Simulation summary

- alpha-Zr [P63/mmc], neutral H in an interstitial position, relative to the pure elements, supercell of 36 atoms: PET-OMat-S (machine-learned potential) E_form -0.52 eV
- FeNiSb2S2 [Pm], neutral missing S atom (next to 1 Fe, 2 Ni and 1 Sb), relative to the pure elements, supercell of 24 atoms: PBE (remark: doubtful) E_form 2.06 eV
- PtPd2NiSi4 [Pm], neutral missing Si atom (site 3 of 4), relative to the pure elements, supercell of 32 atoms: r2SCAN E_form 1.06 eV
- LaPd5 [P6/mmm], neutral Pd vacancy (8-fold site), 36-atom cell, La-rich: r2SCAN+SOC (remark: doubtful: it includes the strain energy of another functional's geometry) E_form 0.50 eV
- alpha-Si3N4, neutral interstitial N, silicon-rich, 28 atoms/cell: PBE E_form 6.99 eV
- GaAl2As3 [P3m1], neutral As vacancy (next to 1 Al and 3 Ga), 24-atom cell, from the pure elements: PBEsol E_form 3.05 eV
- SnGeO4 [Cmmm], neutral missing Sn atom, relative to the pure elements, supercell of 24 atoms: PBEsol E_form 11.09 eV
- Ca3SnSe4 [Pmmm], neutral Ca-on-Sn antisite defect, relative to the pure elements, supercell of 32 atoms: PBEsol E_form -3.29 eV
- In3GaSe2S2 [R3m], neutral missing Ga atom, +2.4% biaxial epitaxial strain on (0001) (ordered-phase indexing), 32-atom simulation cell, elemental phases as reference: LDA (remark: doubtful: it includes the strain energy of another functional's geometry) E_form 2.22 eV
- Ge3As4 [P-43m], neutral missing As atom, germanium-rich, 28 atoms/cell: PET-OMat-S (machine-learned potential) E_form 1.37 eV
- HfTiTe4 [P-3m1], neutral O in an interstitial position, relative to the pure elements, supercell of 24 atoms: PBE+D3(BJ) (remark: doubtful) E_form -2.11 eV
- In4AlP4As [Cm], neutral Al-on-In antisite defect (site 3 of 4), relative to the pure elements, supercell of 30 atoms: PBE (remark: doubtful: it includes the strain energy of another functional's geometry) E_form -0.92 eV
- InAs [P3m1], neutral H interstitial, 36-atom cell, from the pure elements: SevenNet-l3i5+D3(BJ) (machine-learned potential) E_form 1.09 eV
- CdTe [I-4m2], neutral missing Te atom, biaxially strained by +0.75% in the (001) plane, supercell of 32 atoms, tellurium-rich: MACE-MPA-0 (machine-learned potential) E_form 2.48 eV
- In6AlAs7 [P1], neutral As vacancy (site 5 of 7), 28-atom cell, from the pure elements: PET-MAD-S 1.6+D3(BJ) (machine-learned potential) E_form 2.56 eV
- Sn2Ge3Se3Te2 [Cm], neutral Te-on-Sn antisite defect (6-fold site), relative to the pure elements, supercell of 30 atoms: vdW-DF-cx (remark: doubtful: it includes the strain energy of another functional's geometry) E_form 1.81 eV
- Hf3CN2 [P-3m1], neutral missing N atom, relative to the pure elements, supercell of 24 atoms: PBEsol (remark: doubtful) E_form 3.70 eV
- MnBi2Se2Te2 [R-3m], neutral Mn-on-Te antisite defect, relative to the pure elements, supercell of 28 atoms: PET-OMat-S+D3(BJ) (machine-learned potential) E_form 2.25 eV
- HfZr2N3 [I4/mmm], neutral H in an interstitial position, relative to the pure elements, supercell of 30 atoms: r2SCAN (remark: doubtful: it includes the strain energy of another functional's geometry) E_form 1.43 eV
- GeSi7 [R3], neutral Si vacancy (site 1 of 3), 32-atom cell, Ge-rich: r2SCAN (remark: doubtful: it includes the strain energy of another functional's geometry) E_form 2.11 eV
- stishovite (SiO2) [P42/mnm], neutral missing O atom, oxygen-rich, 24 atoms/cell: SevenNet-0 (machine-learned potential) E_form 7.28 eV
- TaMoSe4 [P-6m2], neutral Se-on-Mo antisite defect, relative to the pure elements, supercell of 24 atoms: PBE (remark: doubtful: it includes the strain energy of another functional's geometry) E_form 4.77 eV
- WC-type NbN [P-6m2], neutral N vacancy, 36-atom cell, Nb-rich: SevenNet-0 (machine-learned potential) E_form 1.22 eV
- In3P2As [P3m1], neutral In vacancy (next to 1 As and 3 P), 24-atom cell, from the pure elements: SevenNet-l3i5 (machine-learned potential) E_form 2.51 eV
- Ga2SeS [P-3m1], neutral interstitial S, relative to the pure elements, supercell of 32 atoms: PBE+D4 (remark: doubtful: it includes the strain energy of another functional's geometry) E_form 0.15 eV
- W4Se7Te [Cm], neutral missing W atom (site 4 of 4), relative to the pure elements, supercell of 24 atoms: PBE+D3(BJ) E_form 3.75 eV
- InGa5As2Sb4 [P1], neutral missing Sb atom (site 3 of 4), relative to the pure elements, supercell of 24 atoms: LDA (remark: doubtful: it includes the strain energy of another functional's geometry) E_form 2.54 eV
- Ba2TiNbO6 [P4/mmm], neutral Ba interstitial, 30-atom cell, from the pure elements: MACE-MPA-0 (machine-learned potential) E_form 11.07 eV
- MgZnO2 [P3m1], neutral missing Mg atom (site 3 of 3), relative to the pure elements, supercell of 36 atoms: PBE E_form 8.18 eV
- Na2FeCoF6 [C2/m], neutral missing Na atom, relative to the pure elements, supercell of 30 atoms: PW91 (remark: doubtful: it includes the strain energy of another functional's geometry) E_form 1.88 eV
- La8Te [P-62m], neutral La vacancy (12-fold site), 27-atom cell, Te-rich: PBEsol E_form 1.22 eV
- CsFeS2 [Imm2], neutral missing Fe atom, relative to the pure elements, supercell of 32 atoms: SevenNet-0 (machine-learned potential) E_form 2.75 eV